rev-vdW-DF2 gives the reaction MoCp(CO)2(NO)* → MoCp(CO)2* + NO* on Mo(110) precovered with 1.7 (Cp) per nm² (1.75 nm² cell) (remark: the barrier may be too high, as the path starts above the reactants' lowest state) a Mo–O distance in the transition state, breaking bond of 2.77 Å, a magnitude of the TS imaginary frequency with the slab atoms held fixed of 130 1/cm, a q_Bader(ads) at the TS of -3.16 e and a ZPE difference between transition state and initial state of -0.02 eV.